Computed values

| Crystal | System | Theory | Remark | Quadrupole coupling C_Q of ¹¹⁵In [MHz] | Field-gradient asymmetry η |
|---|---|---|---|---|---|
| amorphous phase of InGaZnO₄ (3 K/ps quench) | In atom (bonded to 6 O at 2.09 to 2.29 Å) (the higher in coupling of 2 such), defect-free, quenched sample 8 | r2SCAN | such values missed their lab check, which had only other elements; a learned potential made the glass | 121 | 0.77 |